Calculated properties

w-BN (P63mc), +3% uniaxial strain along [11-20], other dimensions held by PBEsol => strain-induced change in total energy 14.68 meV per atom, σ (uniaxial, tension positive) 25.82 GPa
monoclinic BaBiO3 (C2/m), +1.2% biaxial strain in the (010) plane by MACE-MPA-0 (machine-learned potential) => strain-induced change in total energy 2.992 meV per atom, average in-plane stress (σxx + σyy)/2 (tensile > 0) 2.289 GPa
perovskite CsCdF3, (001) in-plane biaxial strain of -2% by PBEsol (remark: doubtful) => strain-induced change in total energy 6.363 meV per atom
SnSi2C3 (P3m1), (0001) in-plane biaxial strain of -2% by RPBE+D3 => strain-induced change in total energy 13.84 meV per atom, average in-plane stress (σxx + σyy)/2 (tensile > 0) -8.854 GPa
ilmenite CdTiO3, (0001) in-plane biaxial strain of +2% by PBEsol => strain-induced change in total energy 9.281 meV per atom, average in-plane stress (σxx + σyy)/2 (tensile > 0) 6.452 GPa
Ga3AlP2As2 (Amm2), -2.4% strain applied along the [010] axis by GFN1-xTB (tight binding) => strain-induced change in total energy 3.901 meV per atom, σ (uniaxial, tension positive) -2.389 GPa
geikielite (MgTiO3) (R-3), -2% uniaxial strain along [11-20] by PET-OMat-S (machine-learned potential) => strain-induced change in total energy 3.139 meV per atom, σ (uniaxial, tension positive) -4.658 GPa
Ru2Ir5Co5 (P3m1), (10-10) in-plane biaxial strain of +2% by PET-OMat-S (machine-learned potential) => strain-induced change in total energy 14.67 meV per atom, average in-plane stress (σxx + σyy)/2 (tensile > 0) 8.607 GPa